First-principles data

Q: What does r2SCAN+rVV10//rev-vdW-DF2 give for O-precovered Rh(111) (7.9 O per nm²) with adsorbed RhH(CO)4 (cell cross-section 1.01 nm^2) (remark: the same calculation in rev-vdW-DF2 missed its lab check on clean surfaces; a ligand is bound by another atom than usual; the layer rearranges into a higher form than its reference, and a lower one may exist; an adsorbed state may be short-lived; it may split as it lands; the search may have missed a lower arrangement of the layer; the slab's lower magnetic state isn't used)?
A: The chemisorption or physisorption energy (negative if bound) is -2.42 eV.

Q: What does PBEsol on HSE06 geometries give for substitutional In in cubic C (carbon) (Fd-3m) (defect charge 0, electron spin 1/2, point symmetry close to C_3v)?
A: The total spin population on the C atoms is 0.92 electrons and the total spin population on the In atoms is 0.08 electrons.

Q: What does r2SCAN meta-GGA give for Cl in an interstitial position in trigonal Nb2N (diniobium nitride) (P-31m) (Cl on the N site with the host atom pushed off it, p(HCl) = p(H2) = 1 bar, assuming no compound formation) (remark: not checked against measurements; the lowest interstitial has a host atom off its site, which may take a high barrier to reach; in the undisturbed crystal it would dissolve less, bind to vacancies more strongly and perhaps move faster)?
A: The common logarithm of the equilibrium Cl-to-host atom ratio in solid solution at 100 °C is -68.4, the common logarithm of the equilibrium Cl-to-host atom ratio in solid solution at 400 °C is -40.3 and the common logarithm of the equilibrium Cl-to-host atom ratio in solid solution at 800 °C is -27.1.

Task: estimate the rev-vdW-DF2 result for the dissociation of adsorbed SiICH3 into adsorbed SiCH3 and I on the Si/Ti-terminated Ti5Si3(0001) surface (remark: the program warned about an electronic state; the saddle is mainly another motion than the bond's breaking).
Answer: Si-I separation at the saddle point for the dissociating bond 2.71 Å, transition-state imaginary-mode wavenumber with immobile slab atoms, sign dropped 15 cm⁻¹, net atomic Bader charges summed over the adsorbate in the transition state -0.48 e and ZPE difference between transition state and initial state 0.01 eV

Q: What does harmonic transition-state theory on rev-vdW-DF2 give for the decomposition of *CH3OH to *CH3 and *OH on CH2CHCH2-modified Ir(111) (CH2CHCH2 coverage 2.9 nm⁻²) (cell cross-section 1.03 nm^2) (remark: this method missed its lab check on clean surfaces' barriers; the program warned about an electronic state; a lower path, on which other bonds change too, may exist)?
A: The log₁₀ of the forward rate constant kf (s⁻¹) at 200 °C is -7.7, the log₁₀ of the forward rate constant kf (s⁻¹) at 300 °C is -4.2, the log₁₀ of the forward rate constant kf (s⁻¹) at 400 °C is -1.7, the common logarithm of the rate constant of the back reaction in s⁻¹ per site, at 300 °C and unit coverages is -4.6 and the log10(reaction probability per collision from the gas) at 300 °C, site blocking by the layer ignored is -15.6.

Task: estimate the DFT (PBEsol) result for the type A step (close-packed edge, {100}-type riser) between (111) terraces of cubic Cu (copper) (Fm-3m) (no reconstruction, monolayer-high) (remark: not checked against measurements; not resolved from the numerical error).
Answer: step-step interaction coefficient A (energy per unit length A/w², terrace width w) 5 meV Å

Q: What does TASK give for the O interstitial near the interfaces of a ZrO2/SiO2/Si(001) gate stack (SiO2 on the top face of Si(001), in the amorphous SiO2 0.9 Å from interface 1, 2-fold Si-coordinated at charge +1, 2-fold at charge -2) (remark: one site in one model; shallow levels aren't counted; the defect moves or rebonds away from this site; its depth differs with its charge)?
A: The stable defect charge state q from VBM to CBM of Si is -2 e.

Q: What does HSE06 on r2SCAN+rVV10 geometries give for Hf0.5Zr0.5O2 in space group Pca2₁ (No. 29) ((011) layer under equibiaxial strain of -1%, one Hf16Zr16O64 special quasi-random cell, domain-wall-free switching through Pbcm with oxygen displaced across the cation layers) (remark: not checked against measurements)?
A: The polarization reversal barrier is 180.2 meV per formula unit.

Task: estimate the HSE06 hybrid DFT result for fluorine incorporated in place of oxygen in an amorphous Ga-Zn-O network (Ga-to-Zn ratio of 5 to 1) (at the position of a host O atom formerly bound to Ga (1.81 Å), Ga (1.87 Å) and Ga (1.96 Å)) (remark: a learned potential made the glass; not checked against measurements; one site in one model).
Answer: Fermi level, counted upwards from the conduction band minimum, at which the ion takes two electrons and parts into a neutral O vacancy and a distant ion (charge +1) -0.13 eV

Q: What does r2SCAN+rVV10//rev-vdW-DF2 give for the reaction AlI2* → AlI* + I* on Al-terminated D023-ZrAl3(110) (remark: this method puts whole depositions too far uphill)?
A: The ΔE of reaction with adsorbates at infinite separation is -0.01 eV.

Task: estimate the LAK on r2SCAN geometries result for a Ga atom (neighbours O at 1.83, 1.86, 1.88, 1.98 and 2.28 Å; nearest metal Ga at 2.88 Å; 2.76 Å from the defect) at interstitial H (charge +1; as a hydroxyl; nearest metals Ga at 2.4 Å, In at 2.6 Å, Ga at 2.7 Å, In at 2.7 Å and Ga at 2.8 Å) in amorphous In-Ga oxide (In:Ga = 2:1) (remark: such values missed their lab check; a learned potential made the glass).
Answer: ⁷¹Ga quadrupolar coupling constant C_Q 22.1 MHz and EFG tensor asymmetry 0.64

Task: estimate the HISS result for oxygen vacancy in amorphous In–Zn–O (In:Zn = 1:2) (mean value over the sites) (remark: a learned potential made the glass; not checked against measurements; leaves out sites that trap nothing, so probably too deep for the whole film; some of its traps are shallow in r2SCAN, and may ionise in a larger cell).
Answer: (2+/0) charge transition level below the CBM 0.01 eV

Task: estimate the r2SCAN meta-GGA result for (La, W) co-doped monoclinic Hf0.5Zr0.5O2 (P21/c) with 6.25% La and 3.12% W on the cation sites (stress-free, Zr15Hf14La2WO64 SQS supercell, one configuration) (remark: not checked against measurements).
Answer: shortest pseudocubic lattice parameter 5.177 Å, second-longest pseudocubic lattice parameter 5.223 Å and longest pseudocubic axis 5.365 Å

Task: estimate the r2SCAN meta-GGA result for Mg on Si's site next to P on Si's site in 4H-SiC (P63mc) (4H polytype, charge -1, C1 symmetry, local vibrational mode: the 2nd highest of 2, mostly of atoms other than the defect's P, in a phonon gap).
Answer: fraction of the mode's kinetic energy on a C atom 1.74 Å from the defect's P atom 0.60, fraction of the mode's kinetic energy on a nearby Mg atom 0.05, fraction of the mode's kinetic energy on a C atom 1.84 Å from the defect's P atom 0.04, fraction of the mode's kinetic energy on a C atom 1.82 Å from the defect's P atom 0.03 and mode kinetic energy fraction on the defect P 0.02

Q: What does r2SCAN meta-GGA give for yttrium-doped In2O3 (Ia-3) containing 4.8×10²⁰ cm⁻³ of substitutional Y_In (1.56% of that sublattice) (periodic neutral impurity centers of point group 2, first coordination shell of 6 O, pristine r2SCAN lattice vectors, non-SOC calculation) (remark: not checked against measurements; another form is close in energy, and other methods may prefer it)?
A: The number of free carriers per dopant atom in the host bands is 0.00.

Task: estimate the r2SCAN meta-GGA result for rock salt ZnO with Se on 8.33% of the anion sites (Zn48O44Se4 cell at its equilibrium lattice parameters) (remark: the same calculation in r2SCAN+rVV10 missed its lab check).
Answer: ΔE relative to wurtzite 284.6 meV per formula unit

Q: What does r2SCAN-D4//ωB97X-D3(BJ) give for gaseous Cr(CO)4(CNMe) (name: tetracarbonyl(methyl isocyanide)chromium) (remark: the double hybrid and the other functionals disagree; this method's vertical and adiabatic electronic energies are in an impossible order, so at least one is poor)?
A: The vertical ionisation energy (VIE) is 7.54 eV.

Q: What does RPBE//rev-vdW-DF2 give for the reaction Al(CH3)* → Al* + CH3* on Al-terminated Al3Ta(110) precovered with 17.2 Al per nm² (cell cross-section 1.4 nm^2) (remark: this method puts whole depositions too far uphill; the surface itself rearranges)?
A: The ΔE of reaction with adsorbates at infinite separation is 0.63 eV.

Q: What does HSE06//r2SCAN+rVV10 give for the removal of one surface atom as NH3(g) on rearranged F,NH-containing a-Si3N4 surface after adsorption of 0.9 HF molecules per nm² (1.16 nm^2 surface supercell) (remark: not checked against measurements; a rebuilt layer, which a real surface needn't reach; an upper bound; one patch of a glass that a learned potential made)?
A: The minimum removal energy over the sites sampled, any ligands coming from the surface is 4.76 eV.

Q: What does DFT (PBEsol) give for non-polar orthorhombic HfO2 (space group Pbcn) co-doped with 6.25 cat.% Si and 6.25 cat.% Ce (stress-free, Hf28Si2Ce2O64 SQS supercell, one configuration) (remark: not checked against measurements)?
A: The total energy relative to the ferroelectric orthorhombic phase (Pca21) is 31.2 meV per formula unit.

Task: estimate the LAK on r2SCAN geometries result for an O atom (bonded to 3 Ga; 2.78 Å from the defect) at interstitial H (charge -1; as H on metal; nearest metals Ga at 1.7 Å, Zn at 1.9 Å, Ga at 2.5 Å, Ga at 2.6 Å and Ga at 3.2 Å) in a-InGaZnO (In:Ga:Zn = 1:4:1) (remark: such values missed their lab check; a learned potential made the glass; usually not the lowest form at this charge; the sign means little, as η is near 1).
Answer: ¹⁷O quadrupole coupling constant (C_Q) 4.25 MHz

Task: estimate the ωB97M-V/SMD//B3LYP-D4 result for the third transition state in the aqueous cleavage of the Si-O bond of Si(OH)3-OH by water (helped by H2PO4⁻) (3 further explicit waters, etchant at 1 mol/L, associative path; at this point: Si-O breaks).
Answer: Si(central)–O(leaving) Wiberg index 0.21, charge of the central Si in Knizia's intrinsic atomic orbital scheme 1.91 e and leaving-oxygen IAO charge -0.76 e

Task: estimate the r2SCAN meta-GGA result for bromine trapped by the aluminum vacancy in cubic OsAl (Pm-3m) (Br coordinated by 8 Os and 6 Al) (remark: rough, from a coarse k-mesh).
Answer: trace of the relaxation volume tensor 4.2 Å^3

Q: What does ωB97M-V/C-PCM//B3LYP-D4 give for the aqueous reaction of OH⁻ and N(CH3)4⁺ with Si(NHSiH3)2(NH2)-NHSiH3 (a model cluster for Si3N4) that breaks the Si–N bond (associative route in 1 M pre-associated etchant with 3 extra explicit solvent waters) (remark: this method missed its lab check)?
A: The relative Gibbs energy of the pre-reactive complex (25 °C, separated reactants as zero) is 24.0 kJ/mol, the G(TS1) − G(separated reactants) for Si–O formation at 25 °C is 47.3 kJ/mol, the G(first intermediate, adduct) − G(separated reactants) at 25 °C is 20.8 kJ/mol, the ΔG‡(TS2, H transfer) measured from the separated reactants at 25 °C is 52.3 kJ/mol, the G_rel of intermediate 2 (adduct, 25 °C, reference: reactants at infinite separation) is 46.6 kJ/mol and the Gibbs energy ΔG of the post-reactive complex relative to the reactants at infinite separation (25 °C) is -28.0 kJ/mol.

Q: What does B2GP-PLYP-D3(BJ)//ωB97X-D3(BJ) give for gaseous Co2(CO)8 (name: dicobalt octacarbonyl) (remark: not checked against measurements; the double hybrid and the other functionals disagree)?
A: The adiabatic EA is 0.06 eV.

Task: estimate the r2SCAN meta-GGA result for an O atom (bonded to 1 In, 1 Ga and 2 Zn; 2.74 Å from the defect) at interstitial H (charge -1; as H on metal; nearest metals Ga at 1.8 Å, In at 1.9 Å, Ga at 3.1 Å, Ga at 3.3 Å and Ga at 3.3 Å) in a-InGaZnO (In:Ga:Zn = 1:3:2) (remark: such values missed their lab check; a learned potential made the glass; usually not the lowest form at this charge; includes a lasting rearrangement of the glass).
Answer: ¹⁷O quadrupole coupling constant (C_Q) -1.91 MHz and EFG tensor asymmetry 0.69

Q: What does r2SCAN meta-GGA give for a Mn-for-Hf substitution in cubic HfC (hafnium carbide) (Fm-3m)?
A: The QTAIM atomic charge q(Mn) is 1.28 e, the Mn magnetic moment is 2.97 μ_B, the trace of the relaxation volume tensor is -5.5 Å^3 and the minimum Mn-C distance is 2.27 Å.

Q: What does a collision-limit estimate on ωB97M(2)//PBE0-D3(BJ) give for the gas-phase reaction InMe2(SiH3) → InMe2 + SiH3 (remark: not checked against measurements)?
A: The log10(k∞,max/s⁻¹) at 200 °C is -11.1, the log10(k∞,max/s⁻¹) at 300 °C is -6.0 and the log10(k∞,max/s⁻¹) at 400 °C is -2.5.

Q: What does TASK give for the H interstitial at the SiO2/Si0.5Ge0.5(001) interface (Si0.5Ge0.5 strained to Si) (depth 4.0 Å in Si0.5Ge0.5 (interface 2), 2-fold Si coordination for q = +1, 1-fold for q = -1) (remark: one site in one model; its depth differs with its charge; the same calculation in HSE06 missed its lab check)?
A: The Fermi level position above the Si0.5Ge0.5 VBM where the stable charge state changes between +1 and -1 is 0.25 eV.

Q: What does TASK give for Ga_As near the Al2O3/As-terminated GaAs(001) interface (9.4 Å into the GaAs from interface 2, the lower As-terminated (001) face of GaAs against Al2O3, at a site bonded to 4 Ga) (remark: one site in one model; not converged with the cell's size; the same calculation in HSE06 missed its lab check)?
A: The Fermi level position above the GaAs VBM where the stable charge state changes between 0 and -1 is 0.25 eV and the Fermi level position above the GaAs VBM where the stable charge state changes between -1 and -2 is 0.65 eV.

Q: What does transition-state theory on PBEsol with r2SCAN+rVV10's prefactor give for Mg/Mg(0001), single adatom at a B-type step (remark: the same calculation in r2SCAN+rVV10 missed its lab check on barriers; only a scale, as the barrier is under 3 kT)?
A: The periphery-diffusion hopping rate per path along the foot of the step at 400 °C is 2.1e+11 s⁻¹.

Q: What does RPBE give for La at the Σ5 (210)[001] symmetric tilt grain boundary in bcc Mo (one solute atom per 0.89 nm²) (remark: the same calculation in r2SCAN missed its lab check)?
A: The segregation energy at the preferred site with respect to the substitutional position in bulk Mo (negative = exothermic) is -1.97 eV.